[DFT (PBEsol)] PtCdPb(110) surface (F-43m), thickness t = 9.2 Å: average nearest-neighbor distance = 2.758 angstrom, slab thickness d between the centres of the outermost atoms = 7.165 angstrom, minimum atomic pair distance r_min = 2.695 angstrom
[HSE06@PBE] SnGeS2 (Pmc21), 2D slab, 1 ML (remark: doubtful): electron affinity (EA) = 2.88 eV
[MACE-MPA-0 (machine-learned potential)] Zn2SnGeO6 (R3): K0 = 148 GPa
[DFT-LDA] InGaPAs (Pmm2), neutral V_As, 32-atom cell, chemical potentials of the pure elements (remark: doubtful: it includes the strain energy of another functional's geometry): ΔEf = 2.75 eV
[DFT (PBE)] rhombohedral LaAlO3 (R-3c), (11-20) surface, 5.4 Å film: valence band maximum below the vacuum level = 5.68 eV
[MACE-MPA-0 (machine-learned potential)] AgFeAs(001) surface (P4/nmm), thickness t = 18.3 Å: surface formation energy = 0.55 J/m²
[r2SCAN+rVV10] GeBiInTe4, Sn_Bi in a sheet, in-plane biaxial strain ε = +1%, substitution fraction 1/4 (remark: doubtful): electron work function = 5.07 eV
[PBE+D3(BJ)] WMo2S6 (Cm), 2D slab, 2 layers thick (remark: doubtful): electron affinity (EA) = 4.11 eV
[DFT (PBE)] hydrophilite (calcium chloride), (010)-oriented surface, thickness t = 9.7 Å: surface formation energy = 0.23 J/m²
[DFT (PBE)] Na3As-type sodium phosphide(0001) surface, thickness t = 8.8 Å: valence band maximum below the vacuum level = 2.67 eV
[PET-OMat-S (machine-learned potential)] BaSr2Co3O6 (C2): average volume per atom = 16.3 Å3/atom
[r2SCAN meta-GGA] GaAlO3(0001) surface (R-3), thickness t = 17.9 Å: electron affinity (EA) = 2.66 eV